DFT results

Compound & System & Method & ¹³C hyperfine tensor eigenvalue with the smallest absolute value [MHz] & Principal ¹³C hyperfine coupling constant of intermediate magnitude [MHz] & Largest-magnitude principal value of the ¹³C hyperfine tensor [MHz] & Core-polarization contribution to the ¹³C isotropic hyperfine coupling constant [MHz] \\
\hline
4H-SiC & pair made of a C antisite on the Si site and a native C interstitial, 4H polytype, charge -1, spin 1/2, on the quasi-cubic site of Si, about Cs symmetry, nucleus: C with 1 C at 1.51 Å and 3 Si at 1.83 to 1.94 Å, 1.51 Å from the atom with the most spin & HSE06 & -17.3 & -24.5 & -26.2 & 0.32 \\